Y3RhAgPdGa3 in P-6 / r2SCAN+D3(BJ) / mean density of states in a window of roughly ±0.2 eV centred on E$_F$ 0.750 states/eV per atom
PbWS$_2$Se$_2$ in P$\bar{3}$m1, No. 164 / r2SCAN+rVV10 / mean density of states in a window of roughly ±0.2 eV centred on E$_F$ 0.356 states/eV per atom
TiNiGe in P$\bar{6}$2m, No. 189, under biaxial strain of +1.6% in the (10$\bar{1}$0) plane, other dimensions fixed / DFT-PBEsol / mean density of states in a window of roughly ±0.2 eV centred on E$_F$ 0.703 states/eV per atom / ΔE vs. the undeformed cell 8.017 meV per atom / avg. in-plane stress (+ = tension) 5.860 GPa
Sr3Cd4Si2 in C2/m / optB88-vdW / mean density of states in a window of roughly ±0.2 eV centred on E$_F$ 0.368 states/eV per atom
CaOsCoC$_2$ in I$\bar{4}$m2, No. 119 / PBEsol+SOC / mean density of states in a window of roughly ±0.2 eV centred on E$_F$ 0.435 states/eV per atom
LaCuO$_3$ in Pm$\bar{3}$m, No. 221 / r2SCAN+SOC / mean density of states in a window of roughly ±0.2 eV centred on E$_F$ 0.219 states/eV per atom
Ir$_4$Rh$_5$Ni in P4/mmm, No. 123, [001] axis strained uniaxially by -1.5% / DFT (LDA) / mean density of states in a window of roughly ±0.2 eV centred on E$_F$ 1.261 states/eV per atom
Fe3Ni in P2/m, +2% uniaxial strain along [100] / WC / mean density of states in a window of roughly ±0.2 eV centred on E$_F$ 1.060 states/eV per atom / average Fermi velocity 2.628 10⁵ m/s / degree of spin polarisation around E$_F$ -32.50 % / highest spin moment of any atom 2.455 Bohr magnetons
Y$_2$ZrN$_3$ in P$\bar{3}$m1, No. 164 / DFT-r2SCAN / mean density of states in a window of roughly ±0.2 eV centred on E$_F$ 0.182 states/eV per atom
orthorhombic CrB, +1.5% shear, axes [001] and [100] / DFT-r2SCAN / mean density of states in a window of roughly ±0.2 eV centred on E$_F$ 0.604 states/eV per atom / average Fermi velocity 3.609 10⁵ m/s / ΔE vs. the undeformed cell 1.721 meV per atom / shear stress component 4.478 GPa
MoCo$_2$Cu in I4/mmm, No. 139 / TM / mean density of states in a window of roughly ±0.2 eV centred on E$_F$ 0.619 states/eV per atom / average Fermi velocity 3.567 10⁵ m/s
Ti$_4$P$_5$ in I4/m, No. 87 / DFT (LDA) / mean density of states in a window of roughly ±0.2 eV centred on E$_F$ 0.425 states/eV per atom